Calculated properties

At the r2SCAN+rVV10 with PBEsol's Born charges and ε∞ level, La/Sb co-substituted anatase TiO2 with 1 La and 1 Sb on the Ti sublattice per 8 f.u. (lowest-energy config. found, stress = 0, SG P1, ideal anatase axes, a ≤ b, single domain, const. strain, T = 0 K) (remark: this method missed its lab check; the cell is polar, so this may be a frozen ferroelectric's response) shows a dielectric constant along b between fields of ±1 MV/cm of 67.5, a b-axis induced polarization at E = 1 MV/cm (stiffer bias polarity) of 4.29 μC cm⁻², an energy storage density at 1 MV/cm along b, in the stiffer direction of 1.85 J/cm³, a P(1 MV/cm) − P(0) along the softer sense of b of 7.48 μC cm⁻² and an energy storage density at 1 MV/cm along b, in the softer direction of 2.67 J/cm³.

According to r2SCAN, an O atom (bonded to 2 In and 1 Ga; 1.72 Å from the defect) at interstitial H (charge -1; as a hydroxyl; nearest metals Zn at 2.4 Å, In at 2.5 Å, In at 2.6 Å, In at 2.9 Å and In at 3.1 Å) in amorphous In-Ga-Zn oxide (In:Ga:Zn = 5:1:3) (remark: not checked against measurements; a learned potential made the glass; it may ionize in a larger cell; metals trap two of the electrons, and in HSE06 such forms are almost never as stable as charge +1; includes a lasting rearrangement of the glass; without the cell's charged background, about 0.2 eV higher per unit of positive charge; with the core hole its sign may differ) has an initial-state O 1s core-level shift (CLS) from the mean O binding energy in the defect-free film of 0.31 eV and an initial-state oxygen 1s core-electron binding energy minus that of the same atom without the defect of 0.47 eV.